Computed values

When the band of the N-H stretch of NH bonded to two Si (the higher in wavenumber of 2 such; one mode per cell) at the reacting site after the step N-H* + Hf(OMe)4 → N-Hf(OMe)3* + MeOH on β-Si3N4(0001) covered with NH2 (6.0 nm⁻²) and NH (6.0 nm⁻²) (1.5 nm² cell) is calculated with r²SCAN+rVV10 (remark: the product may have lower forms), the mean length of the bonds involved in the stretch is 1.014 angstrom and the Cartesian force constant of the bonded pair projected onto the bond axis is 40.7 eV/Å². When the band of the Si-O stretch of OH bonded to Si (mixed with the bend of OH bonded to Si; the higher in wavenumber of 2 such; one mode per cell) at the reacting site before the step O-H* + O-SiH3* → (O)2SiH2* + H2 (earlier: SiH3(NiPr2) binds at O-H and loses NiPr2 as HNiPr2) on amorphous SiO2 surface with 4.1 OH groups per nm² (1.5 nm² cell) is calculated with rev-vdW-DF2 (remark: one small patch, and a learned potential made the glass), the mean length of the bonds involved in the stretch is 1.609 angstrom.